Calculated properties

crystal	space group	theory	result
IrTlF6	R-3m	DFT-r2SCAN	magnetization M 0.0 Bohr magnetons per atom
HgK2GeSe4	I-42m	DFT-r2SCAN	magnetization M 0.0 Bohr magnetons per atom
WBeCl5	C2/m	r²SCAN+U+rVV10	heat of formation -1.3 eV/atom
GdNi2P2	I4/mmm	DFT-r2SCAN	bulk modulus 152 GPa
SnSrTl2Te4	I-42m	r²SCAN+rVV10	magnetization M 0.0 Bohr magnetons per atom
FeCrTe	F-43m	DFT-PBEsol	volume 16 Å^3/atom
Ir6TaTm	P4/mmm	DFT-r2SCAN	heat of formation -0.7 eV/atom
NbRbO3	Imma	DFT-r2SCAN	magnetization M 0.0 Bohr magnetons per atom
LiHC2O4·H2O	P1	DFT-HSE06	theoretical smallest valence-to-conduction band separation at the same k-point 5.22 eV
Cs3LiBS4	P-1	DFT-r2SCAN	magnetization M 0.0 Bohr magnetons per atom
In5LiSe4S4	F-43m	r²SCAN+rVV10	crystallographic density Dx 5.14 g/cc; cohesive energy (E_coh) 3.52 eV/atom
ScLuS3	Pnma	DFT-HSE06	theoretical band gap 2.7 eV